First-principles data

| crystal | functional | remark | log10 of the reaction probability per collision (100 °C, high-pressure limit) | log10 of the reaction probability per collision (200 °C, high-pressure limit) | log10 of the reaction probability per collision (300 °C, high-pressure limit) | log10 of the reaction probability per collision (400 °C, high-pressure limit) |
|---|---|---|---|---|---|---|
| gas-phase ligand exchange Pt(CH3)3Cp + Al(CH3)3 → Pt(CH3)4 + Al(CH3)2Cp | transition-state theory with Eckart tunneling on ωB97M-V//ωB97X-D3(BJ) | not checked against measurements | -17.6 | -13.8 | -11.9 | -11.0 |
| the gas-phase silylation Pt(MeCp)(CH3)3 + Si2Cl6 → Pt(SiCl3)(MeCp)(CH3)2 + SiCl3CH3 | transition-state theory with Eckart tunneling on ωB97M-V//ωB97X-D3(BJ) | not checked against measurements; part of the path wasn't followed, so the barrier may be higher; a far lower saddle may exist | -34.4 | -28.7 | -24.9 | -22.2 |
| gas-phase ligand exchange between MoO2F2 and BCl3 to form MoO2ClF and BCl2F | transition-state theory with Eckart tunneling on ωB97M-V//ωB97X-D3(BJ) | not checked against measurements | -6.7 | -6.4 | -6.1 | -5.9 |
| the gas-phase ligand exchange NbI5 + Al(C2H5)3 → Nb(C2H5)I4 + Al(C2H5)2I | transition-state theory with Eckart tunneling on ωB97M-V//ωB97X-D3(BJ) | not checked against measurements; one step's saddle wasn't found in DFT; overstated, as the saddle lies below the reactants | -3.4 | -4.2 | -4.7 | -5.0 |
| the gas-phase protolysis Ti(OH)3I + H2O → Ti(OH)4 + HI | transition-state theory with Eckart tunneling on ωB97M-V//ωB97X-D3(BJ) | this method missed its lab check on rates | -6.5 | -6.1 | -5.9 | -5.7 |
| the gas-phase protolysis NbCl3I2 + HI → NbCl2I3 + HCl | transition-state theory with Eckart tunneling on ωB97M-V//ωB97X-D3(BJ) | this method missed its lab check on rates | -9.6 | -8.5 | -7.8 | -7.2 |
| vapor-phase oxidative addition (OA) step Ru(CH2CHCH2)2 + NH3 → RuH(CH2CHCH2)2(NH2) | transition-state theory with Eckart tunneling on ωB97M-V//ωB97X-D3(BJ) | this method missed its lab check on rates; may be far slower at low pressure | -8.1 | -7.5 | -7.0 | -6.6 |
| gas-phase ligand exchange TaCp(CO)4 + AlCl3 → TaCl(CO)4 + AlCpCl2 | transition-state theory with Eckart tunneling on ωB97M-V//ωB97X-D3(BJ) | not checked against measurements | -19.7 | -15.3 | -12.8 | -11.7 |